CsPbTlCl6 (space group P312) by PBEsol → formation energy per atom -1.22 eV/atom